Simulation summary

formula & symmetry & system & functional & ¹⁷O hyperfine coupling (Axx + Ayy + Azz)/3 [MHz] & A_dip(¹⁷O) (A∥ = A_iso + 2A_dip) [MHz] & electric quadrupole interaction constant eQV_zz/h of O-17 [MHz] & asymmetry parameter η & integrated spin magnetization in the atom's Voronoi volume [electrons] & s-orbital spin population in the atom's PAW sphere [electrons] \\
\hline
indium gallium zinc oxide & P2/m, #10 & F(O)–Li(Zn) complex, Ga and Zn ordered in rows, charge +1, spin 1/2, on the O site with 3 In and 1 Zn at a mean 2.12 Å, about Cs symmetry, nucleus: O with 2 Ga at 1.91 to 2.09 Å and 2 Zn at 1.98 to 2.02 Å, 2.69 Å from the atom with the most spin, mean of 2 alike & hybrid DFT (HSE06) & -6.05 & -7.82 & -2.27 & 0.68 & 0.041 & 0.001 \\